Calculated properties

Ga₆Al₂P₅Sb₃ [R3m, No. 160], +0.8% (112̄0) biaxial strain by PET-OMAD-S (machine-learned potential) → strain energy Es 1.184 meV per atom, half-trace of the in-plane stress tensor (compression negative) 1.014 GPa
Ti₂Fe₂Rh₂GaAl [P4̄m2, No. 115], strained +4.5% in shear between [100] and [001] by r2SCAN+rVV10 → strain energy Es 11.09 meV per atom, τ 6.088 GPa
Nb₆Cr [C2/m, No. 12], +3% (010) biaxial strain by PET-MAD-S 1.6 (machine-learned potential) → strain energy Es 20.38 meV per atom, half-trace of the in-plane stress tensor (compression negative) 6.382 GPa
Sn₂As₂Se₅ [P3̄m1, No. 164], strained +1.5% in shear between [11̄00] and [0001] by r2SCAN+D3(BJ) → strain energy Es 0.407 meV per atom, τ 0.347 GPa
Zn₃SSeTe [Imm2, No. 44], -3% uniaxial strain parallel to [010] by Stillinger-Weber (force field) → strain energy Es 7.361 meV per atom, longitudinal stress in uniaxial tension (+) or compression (−) -3.256 GPa
AgAuCl4 [C2/m], +4.5% uniaxial strain along [001] by r2SCAN+D3(BJ) → strain energy Es 3.858 meV per atom, longitudinal stress in uniaxial tension (+) or compression (−) 1.110 GPa
WReSeS3, sheet, -2% uniaxial strain along a shortest lattice vector by PET-OMAD-S (machine-learned potential) → strain energy Es 3.857 meV per atom, in-plane uniaxial stress (+ tensile, − compressive) -2.194 N/m
C₁₈H₁₄O₂Se₂ [P1̄, No. 2], +3% (001) biaxial strain by rVV10 → strain energy Es 0.971 meV per atom, half-trace of the in-plane stress tensor (compression negative) 0.436 GPa
TaPt₆Sn [P4/mmm, No. 123], -1.5% (001) biaxial strain by PET-OMat-S (machine-learned potential) → strain energy Es 6.713 meV per atom, half-trace of the in-plane stress tensor (compression negative) -4.515 GPa
MoCrSb4 [Cm], +2.4% biaxial strain in the (001) plane by PET-OMat-S (machine-learned potential) → strain energy Es 6.967 meV per atom, half-trace of the in-plane stress tensor (compression negative) 2.224 GPa
Fe₃PtPd₂Ni₂ [Amm2, No. 38], -1% (010) biaxial strain by PET-OMat-S (machine-learned potential) → strain energy Es 1.748 meV per atom, half-trace of the in-plane stress tensor (compression negative) -2.182 GPa
Ga4P2AsSb [P3m1], +3% biaxial strain in the (0001) plane, other dimensions held by SevenNet-l3i5 (machine-learned potential) → strain energy Es 17.21 meV per atom, half-trace of the in-plane stress tensor (compression negative) 3.618 GPa